DFT results

When a near-interface C vacancy, SiO2 on the polar faces of 4H SiC, model no. 3 (z = 3.2 Å on the 4H-SiC side of interface 2 (C-face (000-1) 4H-SiC against SiO2), bonded to 4 Si atoms) is calculated with HSE06 (remark: one site in one model; the carrier is trapped on other atoms nearby; involves a charge that breaks a bond of the interface's own), the net spin moment (charge state -2) is 0.00 μB and the shortest distance across the vacancy, Si-Si (charge state -2) is 2.65 Å.
When a free-standing (111) slab of monoclinic (P21/c) Hf0.5Zr0.5O2 with 6 cation layers (Hf and Zr in alternate planes, bare, doped with 1 Ti for Hf per 49 Å² cell, dopants in the second cation layer) is calculated with one-shot HSE06 on r2SCAN+rVV10 orbitals and geometries (remark: not checked against measurements; the k-mesh can miss a band edge), the ionisation energy (face near the dopants) is 7.86 eV, the ionisation energy (far face) is 7.74 eV, the electron affinity (face near the dopants) is 2.86 eV, the electron affinity (far face) is 2.75 eV and the computed band gap (counting any surface states) is 5.0 eV.
When the band of the bend of OH bonded to Si (mixed with the Si-O stretch of OH bonded to Si; the higher in wavenumber of 2 such; one mode per cell) at the reacting site after the step O-H* + HfCl4 → O-HfCl3* + HCl on α-cristobalite SiO2(101) with 4.9 single silanols per nm² (1.6 nm² cell) is calculated with PBEsol (remark: not checked against measurements; the product may have lower forms; rough, from few k-points), the infrared intensity (per cell, summed over both in-plane directions) is 93 km/mol.
When Br loss from WBr5* to give WBr4* and Br* on the Si-terminated (112) facet of tetragonal-phase WSi2 already carrying 7.2 H adatoms per nm² (1.24 nm² cell) is calculated with harmonic transition-state theory on r2SCAN+rVV10//rev-vdW-DF2 (remark: the same calculation in rev-vdW-DF2 missed its lab check on clean surfaces' barriers; the layer rearranges into a higher form than its reference, and a lower one may exist; may be too fast, as any rise to the separated fragments isn't counted), the log10 of the forward rate constant in s⁻¹ (200 °C) is 13.0, the log10 of the forward rate constant in s⁻¹ (300 °C) is 13.1 and the log10 of the forward rate constant in s⁻¹ (400 °C) is 13.1.
When the etch step *GaBr2 + Br2(g) → *GaBr2-Br + Br (on 1 P), where Br is shared with Ga (Br2 splitting its Br-Br bond; once the site has reacted with 2 Br2) on GaP(110) (clean surface) (cell area 1.25 nm²) is calculated with RPBE//r2SCAN+rVV10 (remark: not checked against measurements; a barrierless path may exist; a higher saddle may lie on the way; a lower path may exist; the molecule first splits at other atoms; the saddle covers only a later part of the step; the saddle covers only part of the step), the reverse barrier is 0.08 eV.
We ran r2SCAN on Ru_Al substitutional defect at the Σ3 (112)/[1-10] symmetric tilt GB in L1₂ Al3Sc (0.61 solute atoms/nm²) and found that its shortest Ru-Al distance is 2.56 Å, its shortest Ru-Sc distance is 2.73 Å, its Bader charge of the Ru solute is -3.29 e and its expansion normal to the boundary, relative to the clean one is 0.00 Å.
When the removal of one surface atom as SiBr4(g) on H-passivated 4H-SiC(000-1), one H per surface C, after H→Br exchange of 6.1 atoms per nm² (0.98 nm² supercell) is calculated with rev-vdW-DF2//r2SCAN+rVV10 (remark: not checked against measurements; an upper bound; on the hexagonally stacked one of this polytype's two terraces), the removal energy (at the easiest site found, with any ligands taken from the surface) is 3.94 eV.
When a Zn atom (bonded to 5 O; to 4 O without the defect; 3.70 Å from the defect) at an O vacancy with one H 2.6 Å away (charge +1; as H on metal; the missing O was bonded to 1 In and 3 Zn; the metals nearest to the vacant site are Zn at 2.4 Å, Zn at 2.6 Å, Zn at 2.7 Å, In at 2.9 Å and Zn at 3.1 Å) in amorphous In-Zn-O with In:Zn = 1:5 is calculated with HSE06 on r2SCAN geometries (remark: such values missed their lab check; a learned potential made the glass; includes a lasting rearrangement of the glass), the quadrupole coupling C_Q of ⁶⁷Zn is -24.8 MHz.
When Ni migration by the interstitial mechanism in cubic Y2O3 (space group Ia-3) (path: the lowest for long-range travel, charge +2) is calculated with PBEsol (remark: the supercell may bias an open shell's anisotropy; not checked against measurements), the lowest principal value of the saddle's elastic dipole less the ground state's orientation average (positive if it expands the crystal) is -4.7 eV, the middle principal value of the saddle's elastic dipole less the ground state's orientation average (positive if it expands the crystal) is 4.8 eV and the highest principal value of the saddle's elastic dipole less the ground state's orientation average (positive if it expands the crystal) is 6.6 eV.
We ran r2SCAN+rVV10 on a gain peak (mostly the O-H stretch of weakly hydrogen-bonded OH bonded to Ga and In) in the infrared difference spectrum (after less before, reacting groups only, field normal to the surface, 20 cm-1 line width) of the step O-Si(SiCl3)Cl2* + H2O → O-Si(SiCl3)Cl(OH)* + HCl (earlier: Si2Cl6 binds at O-H and loses Cl as HCl; SiCl3 = trichlorosilyl) on a-InGaZnO4 (6.9 OH/nm²) (1.2 nm² surface cell) (remark: such values missed their lab check in r2SCAN+rVV10; one small patch, and a learned potential made the glass; the product may have lower forms) and found that its harmonic wavenumber is 3727 cm-1.
When a regular bond between Al and O near the interface of amorphous Al2O3 on monolayer WSe2 (1.8 Å into the amorphous Al2O3 from interface 1, total charge 0, reaction: among the atoms of Al-O + H2, a step that breaks Al-O and H-H and forms Al-H, Al-O and O-H) is calculated with HISS (remark: one path at one site in one model; an end point may not be fully relaxed; the path dips below its end; not checked against measurements), the reaction energy (final less initial state) is 0.48 eV.
When the gas-phase silylation NbH3Cp2 + Si2H6 → NbH2(SiH3)Cp2 + SiH4 is calculated with r2SCAN-D4//ωB97X-D3(BJ) (remark: not checked against measurements), the reaction enthalpy at 298 K is -38.0 kJ/mol.